Computed values

| crystal | symmetry | system | theory | result |
|---|---|---|---|---|
| La4CuPdSn8 | Cm | - | r2SCAN | DOS within ~0.4 eV of EF 0.349 states/eV per atom |
| Co4Au | I4/m | spins ferromagnetic | HISS | DOS within ~0.4 eV of EF 0.304 states/eV per atom; spin polarization ratio near the Fermi energy -36.93 %; largest atomic spin magnetic moment 1.950 Bohr magnetons |